DFT results

Within PBEsol on HSE06 geometries, a vanadium-for-Si substitution adjacent to a S-for-C substitution in 4H-SiC in P63mc, no. 186 (4H polytype, charge +1, spin 1, on the quasi-cubic site of C and the quasi-cubic site of Si, about C3v symmetry, nucleus: V with 4 C at 1.98 to 2.48 Å and 1 S at 2.31 Å, part of the defect and with the most spin) (remark: not checked against measurements) is found to have a ⁵¹V quadrupolar coupling constant of -3.42 MHz.